Simulation summary

When Ag migration by the interstitial mechanism in rutile SnO2 (P42/mnm) (path: the lowest for long-range travel along one line, charge +2) is calculated with r2SCAN (remark: the supercell may bias an open shell's anisotropy; not checked against measurements), the lowest eigenvalue of the saddle-point elastic dipole tensor relative to the orientation-averaged ground state (positive for lattice expansion) is -1.7 eV, the intermediate principal component of the activation elastic dipole, saddle point minus orientation-averaged ground state (positive if it expands the crystal) is -0.4 eV and the ΔP_max, largest principal elastic dipole of the transition state after subtracting the orientation-averaged ground-state dipole (positive for dilatation of the crystal) is -0.4 eV.
We ran PBEsol on zinc-vacancy-assisted migration of zinc-site cadmium in B4 ZnO (path: the lowest for long-range travel, charge -2) (remark: a rival form or path lies close; not checked against measurements) and found that its lowest eigenvalue of the saddle-point elastic dipole tensor relative to the orientation-averaged ground state (positive for lattice expansion) is -4.1 eV, its intermediate principal component of the activation elastic dipole, saddle point minus orientation-averaged ground state (positive if it expands the crystal) is 0.4 eV and its ΔP_max, largest principal elastic dipole of the transition state after subtracting the orientation-averaged ground-state dipole (positive for dilatation of the crystal) is 2.9 eV.
We ran r2SCAN on nitrogen-vacancy-assisted migration of nitrogen-site sulfur in c-BN (path: the lowest for long-range travel, charge +2) (remark: the pair may not be bound; not checked against measurements) and found that its lowest eigenvalue of the saddle-point elastic dipole tensor relative to the orientation-averaged ground state (positive for lattice expansion) is -11.4 eV, its intermediate principal component of the activation elastic dipole, saddle point minus orientation-averaged ground state (positive if it expands the crystal) is 1.3 eV and its ΔP_max, largest principal elastic dipole of the transition state after subtracting the orientation-averaged ground-state dipole (positive for dilatation of the crystal) is 36.1 eV.
When copper interstitial migration in anatase TiO2 (path: the lowest for long-range travel, charge +1) is calculated with PBEsol (remark: not checked against measurements), the lowest eigenvalue of the saddle-point elastic dipole tensor relative to the orientation-averaged ground state (positive for lattice expansion) is -2.8 eV, the intermediate principal component of the activation elastic dipole, saddle point minus orientation-averaged ground state (positive if it expands the crystal) is 1.4 eV and the ΔP_max, largest principal elastic dipole of the transition state after subtracting the orientation-averaged ground-state dipole (positive for dilatation of the crystal) is 7.1 eV.
When Ar migration by the interstitial mechanism in Si2N2O (Cmc21) (path: the lowest for long-range travel along one line, charge 0) is calculated with PBEsol (remark: not checked against measurements), the lowest eigenvalue of the saddle-point elastic dipole tensor relative to the orientation-averaged ground state (positive for lattice expansion) is -4.2 eV, the intermediate principal component of the activation elastic dipole, saddle point minus orientation-averaged ground state (positive if it expands the crystal) is 0.7 eV and the ΔP_max, largest principal elastic dipole of the transition state after subtracting the orientation-averaged ground-state dipole (positive for dilatation of the crystal) is 5.8 eV.
We ran PBEsol on silicon-vacancy-assisted migration of silicon-site aluminum in 3C-SiC (path: the lowest for long-range travel, charge -1) (remark: a change of spin could lower the barrier; the pair may not be bound; not checked against measurements) and found that its lowest eigenvalue of the saddle-point elastic dipole tensor relative to the orientation-averaged ground state (positive for lattice expansion) is 2.3 eV, its intermediate principal component of the activation elastic dipole, saddle point minus orientation-averaged ground state (positive if it expands the crystal) is 12.0 eV and its ΔP_max, largest principal elastic dipole of the transition state after subtracting the orientation-averaged ground-state dipole (positive for dilatation of the crystal) is 30.2 eV.
We ran HSE06 on Sn migration by the interstitial mechanism in cubic BAs (F-43m) (path: the lowest for long-range travel, charge 0) (remark: not checked against measurements) and found that its lowest eigenvalue of the saddle-point elastic dipole tensor relative to the orientation-averaged ground state (positive for lattice expansion) is -10.9 eV, its intermediate principal component of the activation elastic dipole, saddle point minus orientation-averaged ground state (positive if it expands the crystal) is -5.7 eV and its ΔP_max, largest principal elastic dipole of the transition state after subtracting the orientation-averaged ground-state dipole (positive for dilatation of the crystal) is -1.0 eV.
When Pt migration by the interstitial mechanism in hexagonal La2O3 (P-3m1) (path: the lowest for long-range travel within one plane, charge 0) is calculated with HSE06 (remark: a rival form or path lies close; not checked against measurements), the lowest eigenvalue of the saddle-point elastic dipole tensor relative to the orientation-averaged ground state (positive for lattice expansion) is -6.4 eV, the intermediate principal component of the activation elastic dipole, saddle point minus orientation-averaged ground state (positive if it expands the crystal) is -2.2 eV and the ΔP_max, largest principal elastic dipole of the transition state after subtracting the orientation-averaged ground-state dipole (positive for dilatation of the crystal) is 0.8 eV.